Calculated properties

Compound	Case	Theory	Highest occupied level of the slab (before the step, relative to vacuum) [eV]	Lowest unoccupied level of the slab (before the step, relative to vacuum) [eV]	Change in the cell's outward dipole (at the transition state, from the surface before the step) [e Å]
α-cristobalite SiO2(101) with a single-silanol surface concentration of 4.9 × 10¹⁴ cm⁻²	reaction O-SiH2(NMe2)* + H2O → O-SiH2(OH)* + HNMe2 (co-reactant's ligand exchange; following O-H* + SiH2(NMe2)2 → O-SiH2(NMe2)* + HNMe2; the grafted Si is bonded to one O of the surface), simulation cell of area 1.63 nm²	r²SCAN+rVV10	-6.42	-1.11	0.20